Computed values

[r²SCAN] NbO-type molybdenum mononitride: magnitude of the N quadrupole coupling constant = 0.592 MHz, highest N NQR frequency = 0.444 MHz
[r²SCAN] AlKSi₃O₈ (#2): magnitude of the Al quadrupole coupling constant = 2.77 MHz, highest Al NQR frequency = 0.814 MHz
[r²SCAN] InLa₂Ge₂ (#127): magnitude of the In quadrupole coupling constant = 178 MHz, highest In NQR frequency = 29.7 MHz, electric field gradient (EFG) V_zz at germanium nuclei = -11.5 ×10²¹ V/m², Ge quadrupolar asymmetry parameter η_Q = 0.10, magnitude of the Ge quadrupole coupling constant = 54.5 MHz, highest Ge NQR frequency = 9.08 MHz
[r²SCAN+rVV10] RuMgCsCl₆ (#149): magnitude of the Mg quadrupole coupling constant = 1.13 MHz, highest Mg NQR frequency = 0.324 MHz, electric field gradient (EFG) V_zz at ruthenium nuclei = 16.6 ×10²¹ V/m², Ru quadrupolar asymmetry parameter η_Q = 0.81, magnitude of the Ru quadrupole coupling constant = 185 MHz, highest Ru NQR frequency = 50.4 MHz